Computed values

Task: estimate the r2SCAN+rVV10 result for the reaction B-O + H2O → B-OH + H-O of one molecule with one B-O bond in BPSG (Si<sub>28</sub>B<sub>6</sub>P<sub>4</sub>O<sub>75</sub> model, Si:B:P = 14:3:2) (at one 1.36 Å bond picked for a low transition state, with the attacked B bonded to 3 O, and the leaving O to 1 B and 1 Si at an angle of 160° to the bond, with the molecule beside it, before it reacts) (remark: the glass is a bond-switching model).
Answer: B···O separation of the attacked centre and the leaving atom 1.43 Å, B···O separation of the attacked centre and the guest molecule's O 1.59 Å, distance between the attacking molecule's oxygen and the transferring hydrogen 0.97 Å and d(O_leaving–H_transferred) 2.20 Å

Task: estimate the r2SCAN+rVV10 result for the reaction B-O + HF → B-F + H-O of one molecule with one B-O bond in Si<sub>30</sub>B<sub>8</sub>O<sub>72</sub> model of borosilicate glass with four B for every 15 Si (initial state with the molecule next to a single representative bond, d(B–O) = 1.36 Å, ∠B–O–Si = 125°, attacked B bonded to 3 O, leaving O to 1 B + 1 Si) (remark: the glass is a bond-switching model).
Answer: B···O separation of the attacked centre and the leaving atom 1.35 Å, B···F separation of the attacked centre and the guest molecule's F 5.56 Å, distance between the attacking molecule's fluorine and the transferring hydrogen 0.95 Å and d(O_leaving–H_transferred) 5.03 Å